First-principles data

When the etch step (*Ge)GeCl3 + H2O(g) → *GeH + GeCl3(OH)(g) (H2O breaking the last Ge-Ge back bond) on hydrogen-terminated germanium (111) with one Ge-H bond per top-layer atom (simulation box with 1.25 nm² in-plane area) is calculated with rev-vdW-DF2//r2SCAN+rVV10 (remark: not checked against measurements), the E_ads of the reactant (negative if bound) is -0.24 eV, the energy of the separated products relative to the separated reactants is 0.84 eV, the relative energy of the adsorbed product state (separated reactants = 0) is 0.51 eV and the E_des of the gaseous product is 0.33 eV.
We ran HSE06//r2SCAN+rVV10 on reconstructed NH2-bearing α-cristobalite SiO2(101) carrying 4.9 adsorbed HF per nm² (periodic surface cell, 1.63 nm² in area) (remark: the surface is metastable, as it has a lower form) and found that its change in the vacuum level from the unmodified surface, with potentials aligned deep in the slab is -0.01 eV.
When adsorbed B* on the (0001) facet of elemental ruthenium (P63/mmc, No. 194) (unreconstructed, stepped (01-19) surface, average terrace width 10.5 Å, A and B steps alternating, at the close-packed B step (triangular microfacet), B adsorbed in the hcp hollow at the step at one per 8.1 Å of step, bonded to 1 step-foot Ru and 2 terrace Ru) is calculated with DFT-PBEsol, the Δz above the unrelaxed step-edge atoms is -0.73 Å, the Δx from the unrelaxed step edge (+x towards the lower terrace) is 2.02 Å and the nearest B–Ru separation is 2.01 Å.
When a Ge dangling bond (backed by two Si and one Ge) with N in place of the Ge near the interface of SiO2 on relaxed Si0.5Ge0.5(001) (at a depth of 0.5 Å in the Si0.5Ge0.5 from interface 2) is calculated with TASK (remark: one site in one model; shallow levels aren't counted), the q(E_F = E_VBM), Si0.5Ge0.5 is 0.00 e and the stable charge q at the Si0.5Ge0.5 conduction-band edge Fermi level position is -2 e.
We ran PBEsol on HSE06 geometries on Hf substituting for Al paired with a H interstitial in wurtzite aluminium nitride (P63mc, No. 186) (charge -1, spin 1/2, about C1 symmetry, nucleus: Al with 4 N at 1.87 to 1.90 Å, 5.38 Å from the atom with the most spin) (remark: the isotropic part lacks core polarization) and found that its isotropic ²⁷Al HFCC is 39.8 MHz and its axial part b of the aluminum-27 hyperfine interaction (A∥ = A_iso + 2b) is 1.02 MHz.
When the reaction Al(N(CH3)2)(dmap)* → Al(dmap)* + N(CH3)2* on Al/Cu-terminated η2-CuAl(001) (axes b < c < a) (dmap: 1-dimethylamino-2-propoxide) is calculated with harmonic transition-state theory on RPBE//rev-vdW-DF2, the log10(k_f/s⁻¹) at 200 °C is 4.0, the log10(k_f/s⁻¹) at 300 °C is 5.7, the log10(k_f/s⁻¹) at 400 °C is 7.0 and the log10 of the site-normalized backward rate constant in s⁻¹ at unit coverages, 300 °C is 6.1.
When tungsten substituting for gallium near the interface of amorphous Al2O3 on amorphous InGaZnO4 (at a depth of 0.6 Å in amorphous InGaZnO4 from interface 2, 5-fold coordinated by O) is calculated with HISS (remark: one site in one model; not converged with the cell's size; an unsure charge correction), the U_eff (q = +2) is 0.66 eV and the U_eff (q = +1) is -0.31 eV.
We ran harmonic transition-state theory on r2SCAN+rVV10//rev-vdW-DF2 on the reaction Ni(iPr-amd)2* → Ni(iPr-amd)* + iPr-amd* on Al/Ni-terminated NiAl(110) precovered with 8.5 H per nm² (1.64 nm² cell, iPr-amd: N,N'-diisopropylacetamidinate) (remark: the same calculation in rev-vdW-DF2 missed its lab check on clean surfaces' barriers; the barrier may be far too high, as the path may not begin at the reactant's lowest pose; the surface itself rearranges; any barrier to entering the layer is left out; DFT didn't follow the whole path; may be too fast, as any rise to the separated fragments isn't counted) and found that its log10 γ (reaction probability per gas-phase collision with the surface, no blocking by the layer, 300 °C) is -0.3.
When a free-standing HfO2 slab (parent phase: tetragonal P42/nmc, orientation: (110), cation layers: 6) (hkl in the 3.6 × 3.6 × 5.2 Å cell setting, 2 NH3/26 Å² adsorbed on each face) is calculated with PBEsol on r2SCAN+rVV10 geometries (remark: not checked against measurements; it may have no barrier to the lower form; sensitive to the arrangement of H; only metastable), the vacuum-level difference ΔE_vac between the two sides (absolute value) is 0.02 eV.
When a gain peak (mostly the O-H stretch of hydrogen-bonded OH bonded to two Al; the higher in wavenumber of 2 such) in the infrared difference spectrum (after less before, reacting groups only, field normal to the surface, 20 cm-1 line width) of the step O-SiMe3* + ZnEt2 → O-ZnEt* + SiMe3Et (earlier: SiMe3(NMe2) binds at O-H and loses NMe2 as HNMe2) on hydroxylated (0001) surface of α-Al2O3 at a bridging OH coverage of 15.3 nm⁻² (computational cell 1.4 nm² in area) is calculated with r2SCAN+rVV10 (remark: not checked against measurements; the product may have lower forms), the integrated absorption intensity A gained per cell, as for one IR line of equal height is 1.1 km/mol.
When a regular Hf atom (as a self-trapping site) near the interface of HfO2/SiO2 on Si(001) (model 2) (5.0 Å deep in amorphous HfO2 from its first interface with SiO2, interface 2, site bonded to 6 O) is calculated with DFT-HSE06 (remark: one site in one model), the total spin moment in charge state 0 is 0.00 μB.
When cleavage fracture on a (111) plane decorated with Ir_Rh substitutional defects in elemental rhodium (Fm-3m, No. 225) (Ir at the cleaved surface after relaxation, Ir areal density 4.0 nm⁻², i.e. 1 per 4 in-plane primitive cells, uncharged cell, interlayer spacing 2.19 Å at the cut) is calculated with DFT-r2SCAN, the net Bader charge of iridium is -0.22 e, the nearest Ir–Rh separation is 2.623 Å and the Ir height above the topmost host atom is -0.04 Å.
When a Zn atom (bonded to 4 O; 3.72 Å from the defect) (the higher in shift of 2 such) at an O vacancy (charge +2; the missing O was bonded to 2 In and 2 Zn; nearest metals In at 2.3 Å, In at 2.6 Å, Zn at 2.7 Å, Zn at 3.0 Å and Zn at 3.1 Å) in amorphous InGaZnO_x (In/Ga/Zn molar ratio 2/1/3) is calculated with DFT-r2SCAN (remark: not checked against measurements; a learned potential made the glass; without the cell's charged background, about 0.2 eV higher per unit of positive charge; with the core hole its sign may differ), the Zn 1s binding energy shift in the initial-state approximation, relative to the Zn mean in the pristine film is 0.21 eV and the change in the atom's initial-state Zn 1s binding energy on introducing the defect is -0.02 eV.
We ran ωB97M-V/SMD//B3LYP-D4 on the first intermediate in the aqueous cleavage of the Si-O bond of Si(OPO(OH)2)(OSiH3)2-OSiH3 (a cluster model of SiO2) by HF2⁻ (3 further explicit waters, etchant at 1 mol/L, associative path; at this point: adduct) and found that its Si–O(leaving group) Wiberg bond index is 0.68.
We ran LAK on r2SCAN geometries on crystalline silicon (Fd-3m) doped to 1.5×10²¹ cm⁻³ with substitutional cadmium (3.12 atomic percent) (neutral dopants on a regular lattice, r2SCAN cell of the dopant-free crystal, SOC off) (remark: not checked against measurements; its carriers are neither clearly free nor bound; the valence band edge is ill-defined) and found that its calculated VBM-referenced mean energy of the in-gap impurity band (IB) is 0.21 eV, its calculated offset from the valence band maximum to the bottom of the in-gap dopant band is -0.09 eV, its calculated energy above the VBM of the top of the impurity band in the bandgap is 0.64 eV, its fractional occupation of the impurity band in the band gap is 52 %, its Cd-projected weight of the in-gap impurity band is 20 % and its percentage of the dopant-induced band in the gap residing on the atoms next to cadmium is 34 %.
We ran r2SCAN-D4//ωB97X-D3(BJ) on the gas-phase ligand exchange TiCpCl3 + AlCl3 → TiCl4 + AlCpCl2 (remark: not checked against measurements) and found that its 298 K reaction enthalpy is 69.3 kJ mol⁻¹.